Within HSE06, B on O's site in alpha-Al2O3 in R-3c is found to have a B–O nearest-neighbour bond length for charge +1 of 1.61 angstrom, a distance of the B atom from the lattice site, charge +1 of 1.04 angstrom, a B–Al nearest-neighbour bond length for charge 0 of 1.98 angstrom, a distance of the B atom from the lattice site, charge 0 of 0.16 angstrom, a B–Al nearest-neighbour bond length for charge -1 of 1.95 angstrom and a distance of the B atom from the lattice site, charge -1 of 0.07 angstrom.